Calculated properties

With r2SCAN, we obtain for a 2D slab of TiMnS$_{4}$ (space group P2/m) (2L) a maximum local spin moment of 3.044 μB.
With r2SCAN, we obtain for a neutral missing aluminum atom (v$_{\mathrm{Al}}$) (next to 8 Co) in Co$_{3}$NiAl$_{4}$ (space group P4/mmm) (32-atom simulation cell) (remark: doubtful) a D(E) averaged from about 0.4 eV below to about 0.4 eV above E$_{F}$ of 0.410 states/eV per atom, a M$_{tot}$ per cell of 1.098 μB and a maximum local spin moment of 0.436 μB.
Calculations on a titanium-for-manganese substitution (Ti$_{\mathrm{Mn}}$) (site 1 of 2) in Mn$_{3}$Co$_{4}$Si (space group I4/mmm) (on 1 of 12 sublattice sites) with r2SCAN (remark: doubtful) yield a D(E) averaged from about 0.4 eV below to about 0.4 eV above E$_{F}$ of 0.550 states/eV per atom, a near-E$_{F}$ spin polarization of 64.02 %, a M$_{tot}$ per cell of 49 μB and a maximum local spin moment of 3.293 μB.
With r2SCAN+D3(BJ), we obtain for SrSnO2 (space group Pmmn) an enthalpy of formation of -2.21 eV atom⁻¹.
With LDA, we obtain for the (10$\bar{1}$0) surface of In$_{3}$Sb$_{2}$ (space group P$\bar{3}$m1) (4.2 Å thick layer) (remark: doubtful) a D(E) averaged from about 0.2 eV below to about 0.2 eV above E$_{F}$ of 0.684 states/eV per atom.
With MACE-MPA-0 (machine-learned potential), we obtain for a neutral missing molybdenum atom (v$_{\mathrm{Mo}}$) in NbWMo$_{2}$Si$_{8}$ (space group I4/mmm) (relative to the pure elements, supercell of 24 atoms) a formation energy of 3.52 eV.
Calculations on a tantalum-for-tin substitution (Ta$_{\mathrm{Sn}}$) (3-fold site) in Sn$_{3}$O$_{4}$ (space group P2$_{1}$/c) (on 1 of 12 sublattice sites) with r2SCAN+rVV10 (remark: doubtful: differences from other cells or methods may come from unequal k-meshes, smearings or other settings) yield a maximum local spin moment of 0.226 μB.
Calculations on the (010) surface of MgCd3SSe3 (space group Cm) (8.5 Å film) with HSE06 yield a calculated lowest direct bandgap of 2.789 eV.
Calculations on FrK$_{2}$Ag$_{3}$Bi$_{2}$ (space group R$\bar{3}$m) with r2SCAN yield an enthalpy of formation of -0.34 eV atom⁻¹.
Calculations on MoNiB$_{2}$ (space group P2$_{1}$/m) with MACE-MPA-0 (machine-learned potential) yield a frequency of the lowest Γ-point optical mode (negative values denote imaginary frequencies) of 118.3 cm-1.
With HSE12s, we obtain for V substituting for Mn in MnAl (space group Pm-3m) (1 in 16) a D(E) averaged from about 0.4 eV below to about 0.4 eV above E$_{F}$ of 0.308 states/eV per atom, a near-E$_{F}$ spin polarization of -23.34 %, a M$_{tot}$ per cell of 61.47 μB and a maximum local spin moment of 4.226 μB.
With LDA, we obtain for a neutral sulfur interstitial (S$_{\mathrm{i}}$) in PbCd$_{5}$S$_{6}$ (space group Pm) (24-atom simulation cell) a calculated largest gap near E$_{F}$ of 0.793 eV and a calculated ε(lowest unoccupied) − ε(highest occupied) of 0.793 eV.